Within BEEF-vdW, full-Heusler TiFe2Ge (Fm-3m, cubic) (in the TiFe2Si lattice) is found to have a maximum site-projected spin moment of 0.000 μB.